Simulation summary

## CaNiSn [P4/nmm]
r2SCAN results
min. optical phonon freq. at Γ (imag. as negative): 29.78 cm^-1

## Ag4AuSn [C2, No. 5], -3.6% [001] uniaxial strain
PBEsol results
min. optical phonon freq. at Γ (imag. as negative): 63.01 cm^-1

## CsRbH2 [R3m, No. 160]
r2SCAN results
min. optical phonon freq. at Γ (imag. as negative): 42.65 cm^-1
mean clamped-ion dielectric constant: 2.804
polarization-averaged long-wavelength refractive index: 1.675
Δn (ne − no): 0.024

## TaW4 [R-3m, No. 166], +1% (11-20) biaxial strain
r2SCAN results
min. optical phonon freq. at Γ (imag. as negative): 161.8 cm^-1

## Ti2MoAl5 [Pmmm]
PBEsol results
min. optical phonon freq. at Γ (imag. as negative): 154.7 cm^-1

## Au3In [Pmmn, No. 59], -1% [001] uniaxial strain
r2SCAN results
min. optical phonon freq. at Γ (imag. as negative): 43.20 cm^-1

## thortveitite-type Y2Si2O7, ε_biax = +2% in the (001) plane, all other strains zero
PBEsol results
min. optical phonon freq. at Γ (imag. as negative): 110.8 cm^-1
mean clamped-ion dielectric constant: 3.278
polarization-averaged long-wavelength refractive index: 1.811
expt.: unstrained Y2Si2O7 (phase not stated): refractive index 1.738 (at 589 nm, middle principal value)

## AgTaCl6 [R-3, No. 148], under 0.5 GPa pressure
rev-vdW-DF2 results
min. optical phonon freq. at Γ (imag. as negative): 46.14 cm^-1